First-principles data

With SevenNet-0 (machine-learned potential), we obtain for CdHgZn2S4 (space group P3m1) an E_form of -0.56 eV atom⁻¹.